Computed values

crystal, case, method, remark, result
amorphous HfO2 slab with an areal density of 6.7 OH per nm², "etch step *Hf + *OH + HF(g) → *Hf-F + H2O(g) (HF turning OH into H2O), 1.19 nm² surface cell", r2SCAN+rVV10, not checked against measurements; one patch of a glass that a learned potential made; other bonds change too, activation barrier from an intermediate 0.32 eV; E_TS − E_separated reactants -0.85 eV; reverse barrier height referenced to the adsorbed products 0.70 eV
C dangling bond with three Si back bonds near the interface of SiO2 on 4H-SiC{0001} polar faces, "0.8 Å into the 4H-SiC from interface 2, the C face, (000-1), of 4H-SiC against SiO2, total charge +1, reaction: C-H + H in a bond of the channel → bare C + H2", HSE06 + transition-state theory with a kT/h prefactor, "one path at one site in one model; an end point may not be fully relaxed; more than one step, with one saddle converged; this method missed its lab check", "log10 k_−1 (k_−1 in s⁻¹, reverse step, ZPE-corrected) at 125 °C 7.1; log10 k_−1 (k_−1 in s⁻¹, reverse step, ZPE-corrected) at 400 °C 9.7"
gaseous Hf(SiCl3)Cl3, -, PBE0-D3(BJ), -, electric dipole moment 2.26 D; HOMO level -8.06 eV; calculated HOMO–LUMO gap 5.16 eV; zero-point energy (ZPE) 24.7 kJ/mol; standard entropy S° at 298 K 490 J/(mol K); harmonic IR peak position of the most intense band 563 cm^-1
the reaction Rh(cod)* + O* → Rh(cyclo[CH2CH2CHCHCH2CHCHCH])* + OH* on Rh(111), "cod: 1,5-cyclooctadiene", RPBE//rev-vdW-DF2, this method puts whole depositions too far uphill, "energy change of the surface reaction, each species adsorbed on its own 0.49 eV"
dissociation of Ru(acac)(CO)2* into Ru(CO)2* and acac* on the Ru(0001) surface, acac: acetylacetonate, harmonic transition-state theory on optB88-vdW//rev-vdW-DF2, the same calculation in rev-vdW-DF2 missed its lab check on barriers, "log10 k_fwd (s⁻¹) at 200 °C 5.0; log10 k_fwd (s⁻¹) at 300 °C 6.6; log10 k_fwd (s⁻¹) at 400 °C 7.8; log10 of the reverse rate constant in s⁻¹ at 300 °C, per site at unit coverages 8.5"
monocation [Ni(C6H12NO4)(H2O)2]⁺ in water solution, "octahedral, triplet, ligand bound by 2 alcohol OH, 1 amine N and 1 carboxyl O, protonated at coordinated alcohol O ×2; ligand, in any protonation state: bicinate", ωB97M-V/SMD//B3LYP-D4 with 12 explicit outer waters, -, total intrinsic atomic orbital (IAO) charge on the outer waters 0.21 e
4H-carborundum, "niobium on the silicon site, quasi-cubic Si site, spin moment 0 μB in charge state +1 and 1 μB in charge state 0", DD-r2SCAN, such values missed their lab check, "lattice relaxation energy in charge state +1, starting from the relaxed structure of charge state 0 0.37 eV; mean number of phonons emitted (Huang–Rhys factor) on relaxing in charge state +1 from the charge 0 geometry 6.8; ħω_eff, charge state q = +1, along the +1/0 configuration coordinate 47 meV; lattice relaxation energy in charge state 0, starting from the relaxed structure of charge state +1 0.35 eV; mean number of phonons emitted (Huang–Rhys factor) on relaxing in charge state 0 from the charge +1 geometry 6.6; ħω_eff, charge state q = 0, along the +1/0 configuration coordinate 44 meV"
dissociative electron capture by gaseous LuCl2 to give LuCl⁻ and atomic chlorine, -, CCSD(T)//ωB97X-D3(BJ), not checked against measurements, minimum energy thermochemically required for the reaction at 0 K 3.95 eV
gas-phase dissociation HfMe(NMe2)2⁻ → HfMe(NMe2) + NMe2⁻, -, ωB97M-V//ωB97X-D3(BJ), not checked against measurements; the spin-orbit correction may lower a closed shell slightly too much, dissociation energy at 0 K 3.48 eV
interstitial H atom in the vicinity of the a-HfO2/a-InGa3Zn2O8 interface, "host a-HfO2, depth from interface 2: 6.0 Å, bonded neighbors: 1 O at q = +1, 2 Hf at q = -1", HSE, one site in one model; a metastable level; this method missed its lab check; includes rebonding, "charge transition level above the a-InGa3Zn2O8 VBM for -1 → 0, at the fixed geometry of the initial charge state 0.22 eV; Franck-Condon relaxation energy in charge state 0 after the vertical transition from -1 1.51 eV; ΔQ = (Σ m_i ΔR_i²)^½ between charge states 0 and -1 13.3 amu^½ Å"
"HfI4 on an unpassivated Ge(100) wafer surface, p(2×2) with buckled dimers", "molecular adsorption, coverage 0.78 nm⁻²", rev-vdW-DF2//r2SCAN+rVV10, the same calculation in r2SCAN+rVV10 missed its lab check, E_ads (negative for stable adsorption) -1.66 eV
gaseous RhH3, name: rhodium trihydride, ωB97M-V without VV10//ωB97X-D3(BJ), not checked against measurements, mean static electronic polarisability 5.37 Å3